Simulation summary

## rhombohedral Ga₃B₂P₃Sb₂ (space group R3m), (112̄0) slab, 7.5 Å slab
PBEsol results
EA: 4.3 eV

## monoclinic La₃Pd₂Sn₄ (space group C2/m)
PET-OMat-S (machine-learned potential) results
incompressibility: 65 GPa

## orthorhombic Cu₃AgTiTe₄ (space group I222)
PBEsol results
photon energy at which the absorption coefficient reaches 10 μm⁻¹: 1.311 eV
reflectance at 589 nm: 46.25 %
refractive index at a wavelength of 589 nm: 3.468
extinction coefficient κ (λ = 589 nm): 2.418
refractive index at a wavelength of 193 nm: 1.787
extinction coefficient κ (λ = 193 nm): 1.952

## trigonal Fe₂Co₃Ga (space group P3̄m1), (101̄0) slab, 3.4 Å slab
r2SCAN results
magnetic moment per atom: 1.9 μB per atom